First-principles data

AlLiGe₂As₄ (space group I4̄) was studied in HSE, where its calculated E_g equals 1.32 eV.